{"compound": "AlCuSSe", "space_group": "Ama2", "method": "hybrid DFT (HSE06)", "formation energy per atom [eV/atom]": -0.83}
{"compound": "Ti4Ru5Al", "space_group": "P4/mmm", "method": "r2SCAN+SOC", "formation energy per atom [eV/atom]": -0.86}
{"compound": "Hf4NbN5", "space_group": "I4/m", "method": "SevenNet-l3i5 (machine-learned potential)", "formation energy per atom [eV/atom]": -1.65}
{"compound": "ordered Cs0.25Li0.75NbS3", "space_group": "Im-3", "method": "TM", "remark": "doubtful: it includes the strain energy of another functional's geometry", "formation energy per atom [eV/atom]": -1.01}
{"compound": "Na2H4BO4Cl", "space_group": "P4/nmm", "method": "SevenNet-l3i5 (machine-learned potential)", "formation energy per atom [eV/atom]": -1.58}
{"compound": "AlRu2Sc3", "space_group": "P4/mmm", "method": "rev-vdW-DF2", "remark": "doubtful: it includes the strain energy of another functional's geometry", "formation energy per atom [eV/atom]": -0.59}
{"compound": "V2Nb2Ta3N7", "space_group": "P3m1", "method": "PET-OMat-S (machine-learned potential)", "formation energy per atom [eV/atom]": -1.15}
{"compound": "ZnNiBa2", "space_group": "R3m", "method": "SevenNet-0 (machine-learned potential)", "formation energy per atom [eV/atom]": -0.23}
{"compound": "ordered NbTe1.5Se1.5", "space_group": "Pm", "method": "HSE06+D3(BJ)", "remark": "doubtful: it includes the strain energy of another functional's geometry", "formation energy per atom [eV/atom]": -0.56}
{"compound": "Ge2SbTe4", "space_group": "C2/m", "method": "r2SCAN+SOC", "remark": "doubtful: it includes the strain energy of another functional's geometry", "formation energy per atom [eV/atom]": 0.00}
{"compound": "ordered Cu2MgSi0.5Ge0.5Se4", "space_group": "Amm2", "method": "DFT (r2SCAN)", "formation energy per atom [eV/atom]": -0.61}
{"compound": "Al4CoFe3Mn4", "space_group": "I4mm", "method": "N12", "formation energy per atom [eV/atom]": -0.36}